DFT results

With HSE06-D3(BJ)//r²SCAN+rVV10, we obtain for the etch step (*Si)Si(OH)3 + HCl(g) → *SiH + SiCl(OH)3(g) (HCl breaking the last Si-Si back bond) on hydrogen-terminated silicon (111) with one Si-H bond per top-layer atom (1.15 nm² surface cell) (remark: not checked against measurements) a ΔE$_{ads}$ prior to reaction (< 0 when bound) of -0.40 eV, a net energy change from isolated reactants to isolated products of -0.58 eV, an energy of the adsorbed products relative to the separated reactants of -0.94 eV and a desorption energy E$_{des}$ of the volatile product of 0.36 eV.

Calculations on the reaction O-SiH2(NHtBu)* + H2O → O-SiH2(OH)* + tBuNH2 (co-reactant's ligand exchange; following O-H* + SiH2(NHtBu)2 → O-SiH2(NHtBu)* + tBuNH2; the grafted Si is bonded to one O of the surface) on SiO$_2$(101) surface (α-cristobalite) bearing 4.9 OH/nm² as single silanols (1.63 nm² surface cell) with r²SCAN+rVV10 (remark: not checked against measurements) yield an adsorption energy of the reactant before it reacts (negative values mean binding) of -0.76 eV, an E(separated products) − E(separated reactants) of -0.34 eV, a reaction energy ΔE, separated reactants → adsorbed products (before desorption) of -1.24 eV and an energy of desorption of the gaseous product of 0.89 eV.

With HSE06-D3(BJ)//r²SCAN+rVV10 with a ωB97M-V cluster correction, we obtain for the reaction H(g) + Cl* → HCl(g) (abstraction by a radical) at a surface Ge atom next to Ge on Cl-covered Si(001)-2×1 (2.36 nm² cell) (remark: not checked against measurements) an adsorption energy of the reactant before it reacts (negative values mean binding) of 0.01 eV, an E(separated products) − E(separated reactants) of -0.90 eV, a reaction energy ΔE, separated reactants → adsorbed products (before desorption) of -1.18 eV and an energy of desorption of the gaseous product of 0.28 eV.

Calculations on the etch step (*N)2(*NH)SiF + HF(g) → (*N)2SiF2···*NH2 (HF adding across the Si-N back bond (to *NH); biaxially strained by +2%) on (0001) surface of β-Si$_3$N$_4$ terminated by NH$_2$ (6.0 nm⁻²) and NH (6.0 nm⁻²) (1.56 nm² surface cell) with HSE06-D3(BJ)//r²SCAN+rVV10 (remark: not checked against measurements) yield a ΔE$_{ads}$ prior to reaction (< 0 when bound) of -0.47 eV, an E(product) − E(separated reactants) of 0.24 eV and a net energy change from non-interacting reactants to product at the preferred site among those tested of 0.14 eV.